## α-quartz SiO2 (P3221), vacancy of Si, charge 0, atom: O with 2 O at 1.45 to 1.46 Å, part of the defect
r2SCAN ΔSCF results
remark: such values missed their lab check
initial-state term of ΔE_B(O 1s) (defective minus perfect crystal): 3.68 eV